Calculated properties

- TiZrBa<sub>2</sub>O<sub>6</sub> (#123): PBEsol volume 13.7 A^3/atom
- hcp Mg (#194), uniaxial strain ∥ [11-20]: +1.5%: PBEsol a 3.158 Å, cell parameter along the c axis 5.130 Å, theoretical density 1.796 g/cm3, average nearest-neighbor distance ⟨d<sub>NN</sub>⟩ 3.152 Å, minimum distance from Mg to its nearest neighbors 3.152 Å, maximum distance from Mg to its first-shell neighbors 3.228 Å; vs observed: unstrained Mg (hex, P63/mmc): a = 3.21 Å, density = 1.74 g/cm³
- TiSiO<sub>4</sub> (#82): PBE+U elastic tensor component C<sub>13</sub> 3.78 GPa, elastic tensor component C<sub>33</sub> 43.10 GPa, elastic tensor component C<sub>44</sub> 7.36 GPa, Voigt-Reuss-Hill Poisson ratio ν<sub>VRH</sub> 0.003, longitudinal wave speed c<sub>L</sub> in a polycrystal 3.517 km s⁻¹, polycrystalline transverse sound velocity 2.483 km s⁻¹
- Al3NPAs (P3m1), +2.4% uniaxial strain along [0001], other dimensions held: r2SCAN+D4 computed band gap 0.00 eV
- Sn2GePb2 (R3m): TPSS mean density of states in a window of roughly ±0.2 eV centred on E<sub>F</sub> 0.202 states/eV per atom
- Mo<sub>2</sub>W<sub>2</sub>TiHf (#44): LDA mean density of states in a window of roughly ±0.2 eV centred on E<sub>F</sub> 0.490 states/eV per atom
- 4H-SnSe<sub>2</sub>: HSEsol computed band gap 0.72 eV; vs observed: SnSe2 (trigonal, P-3m1): band gap = 0.97 eV (indirect)
- Y<sub>2</sub>GaN<sub>3</sub> (#156): PBE volume 16.2 A^3/atom
- HfMoSe5 (Pm), at 2.5 GPa: HSE06 computed band gap 0.00 eV
- Sn<sub>2</sub>Cu<sub>3</sub>Ni<sub>3</sub> (#6), uniaxial strain ∥ [001]: -0.75%: PBEsol maximum distance from Ni to its first-shell neighbors 2.832 Å, mean transverse strain ε<sub>trans</sub> 0.251 %
- GeS, 2D form: HSE06@PBE ionisation energy 5.51 eV
- Al<sub>2</sub>BiLaO<sub>6</sub> (#123): LDA (remark: without LO-TO splitting) top zone-centre optical mode 718 cm^-1
- Li<sub>2</sub>K<sub>2</sub>TeSe<sub>3</sub> (#156), under an applied pressure of 0.5 GPa: GLLB-SC computed band gap 1.49 eV
- HFeO<sub>2</sub> (#31): LDA a 2.750 Å, cell length b 4.159 Å, cell parameter along the c axis 4.646 Å, theoretical density 5.553 g/cm3, average nearest-neighbor distance ⟨d<sub>NN</sub>⟩ 1.355 Å, minimum distance from Fe to its nearest neighbors 1.884 Å; vs observed: HFeO2 (orthorhombic): density = 4.28 g/cm³
- GeSiO4 (P321), +2% biaxial strain in the (0001) plane: r2SCAN a 5.207 Å, cell parameter along the c axis 8.842 Å, theoretical density 2.635 g/cm3, average nearest-neighbor distance ⟨d<sub>NN</sub>⟩ 1.660 Å, minimum distance from O to its nearest neighbors 1.604 Å, maximum distance from O to its first-shell neighbors 1.744 Å
- HfN (#194): LDA (remark: doubtful) average Fermi velocity 5.269 10⁵ m/s
- WHfO<sub>5</sub> (#31), (100) in-plane biaxial strain of +1%: PBE electron effective mass m* 0.81 m_e
- PdNi3Ge4 (Pm), at 4.5 GPa: PBE maximum distance from Ni to its first-shell neighbors 2.859 Å, ΔV/V<sub>0</sub> -3.146 %
- Zn<sub>3</sub>CdS<sub>3</sub>Se (#156), (0001) in-plane biaxial strain of +4.5%: PBE0@PBE computed E<sub>g</sub>^dir 3.076 eV
- BaPbSn2O6 (I-42m): SevenNet-0 (machine-learned potential) volume 14.4 A^3/atom
- HfSi3O8 (P3): PBE theoretical density 2.876 g/cm3, average nearest-neighbor distance ⟨d<sub>NN</sub>⟩ 1.651 Å, cell parameter along the c axis 9.165 Å
- Co<sub>3</sub>Pd (#187): PBE volume 12.2 A^3/atom
- ScGe<sub>2</sub>SbS<sub>5</sub> (#156), (0001) in-plane biaxial strain of -2%: rev-vdW-DF2 lattice strain perpendicular to the (0001) planes 1.408 %
- VHfO<sub>4</sub> (#7), (010) in-plane biaxial strain of -0.75%: SevenNet-0 (machine-learned potential) total energy per atom referenced to zero strain 0.933 meV per atom, mean biaxial stress (tension positive) -1.810 GPa
- ScGaCl<sub>6</sub> (#146): PBE+D3(BJ) electron effective mass m* 1.65 m_e
- RuTaC<sub>2</sub> (#187), under an applied pressure of 3 GPa: PBE electronic DOS g(E<sub>F</sub>) 0.675 states/eV per atom, average Fermi velocity 2.413 10⁵ m/s
- GaInP<sub>2</sub> (#156), (0001) in-plane biaxial strain of +1.2%: PBEsol volume 23.1 A^3/atom
- FeCo4Ni3 (P3m1), +5.4% shear strain between [11-20] and [1-100]: TPSS net magnetization 1.39 μB/atom
- Ti<sub>2</sub>TaZrSi<sub>4</sub> (#47): PET-OMat-S (machine-learned potential) E<sub>f</sub> -0.44 eV per atom
- Co<sub>8</sub>TiNb<sub>2</sub>Ta (#156), uniaxial strain ∥ [0001]: +1.5%: r2SCAN (remark: doubtful) computed band gap 0.00 eV
- Co4HfZrGe4 (Cmmm): r2SCAN volume 14.3 A^3/atom
- PdFe (Pm-3m): PBE (remark: not the ground state) average Fermi velocity 2.768 10⁵ m/s, spin polarisation of the electronic states near the Fermi level -84.64 %, elastic tensor component C<sub>11</sub> 118.7 GPa, elastic tensor component C<sub>12</sub> 176.3 GPa, elastic tensor component C<sub>44</sub> 65.17 GPa, highest spin magnetic moment among all atomic sites 3.090 μ_B; vs observed: PdFe (CuAuI type, P4/mmm): ordered moment = 2.85 μB (for Fe)